DFT (PBE) predicts that pyrophanite (manganese(II) titanate) (space group R3̄) (strained +3.38% in shear between [11̄00] and [112̄0]) has a mean electron mass of 2.39 m_e.
DFT (PBEsol) predicts that K₂MnS₂ (space group Ibam) (-1.6% uniaxial deformation along [100]) (remark: doubtful) has a mean electron mass of 4.28 m_e.
When unstrained GaAs (F-43m) is measured, the electron mass is 0.068 m_e (Γ valley). DFT (PBE) gives zinc blende gallium(III) arsenide (space group F4̄3m) (under biaxial strain of -2% in the (001) plane) (remark: doubtful: the gap is so narrow that the bands may be inverted) a mean electron mass of 0.02 m_e.
PW91 predicts that LiZnAlF6 (space group P312) has a mean electron mass of 0.57 m_e.
DFT (PBE) predicts that YLiOTe (space group P3m1) has a mean electron mass of 0.90 m_e.
DFT (PBE) predicts that BaCaLuAsO6 (space group F-43m) has a mean electron mass of 0.37 m_e.
DFT-LDA gives hexagonal perovskite cesium magnesium trichloride (+0.75% uniaxial deformation along [0001]) a mean electron mass of 0.34 m_e.
As measured, unstrained AlSb (F-43m) has an electron mass of 0.39 m_e (300 K). PBE+D3 gives AlSb (space group F-43m) (+1% uniaxial strain along [111]) (remark: doubtful: the k-points may have missed a band edge, or a crossing of bands) a mean electron mass of 0.35 m_e.
r2SCAN meta-GGA predicts that GeSiO4 (space group C2221) (on the lattice of SnSiO4) has a mean electron mass of 0.53 m_e.
DFT (PBE) predicts that In₂GeSiO₇ (space group Cm) has a mean electron mass of 0.29 m_e.
DFT (PBE) predicts that Y₃CF₅ (space group P6̄2m) has a mean electron mass of 0.59 m_e.
r2SCAN meta-GGA predicts that Ba4Zr3SnO12 (space group P4/mmm) (-1% biaxial strain in the (001) plane) has a mean electron mass of 0.59 m_e.
DFT (PBE) predicts that orthorhombic La₂TiO₅ (-3% uniaxial deformation along [100]) has a mean electron mass of 2.47 m_e.
DFT (PBEsol) predicts that GeSi3O8 (space group P3) has a mean electron mass of 1.36 m_e.
DFT (PBE) gives defect chalcopyrite cadmium aluminum sulfide (under an applied pressure of 6 GPa) a mean electron mass of 0.33 m_e.
DFT (PBEsol) predicts that ZrSi₃O₈ (space group P4̄m2) ((001) in-plane biaxial strain of +3%, no out-of-plane cell relaxation) has a mean electron mass of 0.72 m_e.